DFT results

With DFT (r2SCAN), we obtain for monoclinic Ni8GeSi7 in Cm a N(E) within ~0.4 eV of E_F of 0.272 states/eV per atom. Calculations on hexagonal WMoSe2Te2 in P-6m2 (-0.5% isotropic strain within the (0001) plane) with HSE06@PBE (remark: doubtful: the step to a band edge, which was taken from another method's bands, may not hold here) yield a theoretical band gap E_g of 1.18 eV. Calculations on cubic SrEu3O4 in Pm-3m with DFT (PBE) yield a polycrystalline shear modulus in the Voigt-Reuss-Hill approximation of 61.66 GPa, a VRH Young's modulus of 151.3 GPa, a c11 of 187.4 GPa, a c12 of 44.96 GPa, a c44 of 56.02 GPa and a maximum atom-resolved spin moment of 6.597 μ_B. With MACE-MPA-0 (machine-learned potential), we obtain for tetragonal Sr2AlNbO6 (strontium aluminum niobate) in P4/mmm a bulk modulus K of 164 GPa.